DFT results

1. interstitial N atom at the commensurate interface between the Si-terminated (111) surfaces of NiSi2 and 3C-SiC, one solute atom per 1.13 nm², matched at 9:13 surface cells, rotated by 13.9°, SiC strained by 2.9% and 2.9%: DFT-r2SCAN (remark: not checked against measurements; an idealized interface, with no sites tried inside the SiC; the conductor would break within itself first; includes a transfer of charge that parted faces wouldn't have) interstitial-solute segregation energy to the SiC fracture surface from bulk NiSi2 (negative for favorable segregation) -2.53 eV